Simulation summary

formula, system, theory, remark, result
interstitial O near the interface of GeO2 on Ge(001), "1.2 Å into the Ge from interface 1, bonded to 2 Ge at charge 0, bonded to 2 Ge at charge -2", r²SCAN, one site in one model; one charge is only metastable; the defect moves or rebonds away from this site; not converged with the cell's size; the same calculation in HSE06 missed its lab check, thermodynamic transition level ε(0/-2) relative to the Ge valence band maximum 0.60 eV
oxygen vacancy (V_O) in the vicinity of the Al2O3/Ge(001) interface, "6.0 Å into the amorphous Al2O3 from interface 2, the lower (001) face of Ge against Al2O3, at a site bonded to 3 Al", HSE06, one site in one model; one charge is only metastable; not converged with the cell's size; this method missed its lab check, "thermodynamic transition level ε(+1/0) relative to the Ge valence band maximum 1.45 eV; thermodynamic transition level (+1/0), energy below the conduction band minimum of Ge -0.79 eV; ε(+1/0) − E_VBM, a-Al2O3 3.72 eV; E_C − E_t (+1/0, a-Al2O3) 1.72 eV"
interstitial H near the interface of SiO2 on Ge(001), "1.0 Å into the amorphous SiO2 from interface 2, bonded to 1 O at charge +1, bonded to 1 Ge at charge -1", r²SCAN, "one site in one model; a metastable level in HSE06; its rebonding leaves an atom further out short of a bond; the H stays a proton, with its electrons on the stack's own atoms; its depth differs with its charge; the same calculation in HSE06 missed its lab check", thermodynamic transition level ε(0/-1) relative to the Ge valence band maximum 0.08 eV